## P substituting for Ni at the coincidence interface of NiAl(110) with Si-terminated 3C-SiC(111), site of lowest segregation energy, one solute atom per 1.16 nm², near-coincidence match of 10:14 surface cells, in-plane rotation 10.9°, misfit accommodated by straining SiC 1.4% and -0.6%
r2SCAN results
remark: an idealized interface, with no sites tried inside the SiC
Hirshfeld magnetic moment on the P solute atom: 0.00 μ_B